coherent Si0.5Ge0.5/Si(001) heterostructure with Si0.5Ge0.5 strained to the substrate, Ge atom (bonded to 2 Si at 2.42 Å and 1 Ge at 2.52 Å; 2.1 Å from the defect's centre; 0.8 Å into the Si0.5Ge0.5 from the interface) at a Ge vacancy (charge -1; spin moment 1 μB; 2.1 Å into the Si0.5Ge0.5 from the interface) in a stack | hybrid DFT (HSE06) (remark: one small model of the interface) | ground-state Ge partial charge from intrinsic atomic orbitals: -0.18 e